Computed values

- CaRhSi₃ [I4mm]: r²SCAN B_0 111 GPa
- scrutinyite-type tin dioxide, ion: O, by: vacancy, directions: 1: a learned potential (on structures that it relaxed and DFT didn't) O vacancy migration barrier along the lowest-energy path (machine-learning potential) 1.32 eV